Calculated properties

Ti2Nb3N5 in P-6m2, Hf substituting for Ti, 25% Hf | PBE+SOC | density of states N(E) averaged over approximately E_F ± 0.4 eV 0.420 states/eV per atom
ordered Sn0.2Si0.8C in #82, neutral C-on-Si antisite (C_Si), periodic cell with 30 atoms | DFT-PBEsol | average outward relaxation of the first-neighbor shell around the defect -0.232 Å | max. displacement of host atoms 0.240 Å
Ru2NbTi in #123 | DFT-r2SCAN | density of states N(E) averaged over approximately E_F ± 0.2 eV 0.730 states/eV per atom | average v_F 3.530 10⁵ m/s
BiTeCl in #186, sheet, 3-layer | PBE+D3(BJ) (remark: doubtful) | E_vac − E_CBM 6.55 eV